Calculated properties

Ba1 Cu1 Mn1 Se3 (110) surface (Cmcm, #63), t_film = 7.6 Å / DFT-HSE06 (remark: doubtful) / calculated band gap Eg 0.3 eV
H3 Li3 N2 (Pm, #6), point defect S_N (4-fold site), site fraction 1/8 / DFT-r2SCAN (remark: doubtful) / total magnetization of the cell 0.969 μ_B
Cl3 Hg1 Tl1 (Pnma, #62) / DFT-PBEsol / atomic volume 27 Å³/atom
Ag1 Al1 O8 Se2 (C2/m, #12) / CAM-B3LYP / calculated band gap Eg 7.0 eV
ordered In0.5Ga0.5S (010) surface (P21/m, #11), t_film = 5.5 Å / vdW-DF3-opt1 / ionization potential (IP) 5.3 eV
Ga2Al3As4Sb (Imm2) / HISS / calculated direct band gap 1.824 eV / harmonic average of the effective mass of holes over crystal directions 0.230 m₀
Co1 Ni1 Pt1 Si6 (P3m1, #156), point defect v_Pt (q = 0), 36-site supercell, all Δμ = 0 relative to the elemental phases / MACE-MPA-0 (machine-learned potential) / E_form 2.6 eV
InAlB4N6 (P3m1), Pb substituting for Al, 1 in 4 / DFT-PBEsol / substitution energy E_sub 9.0 eV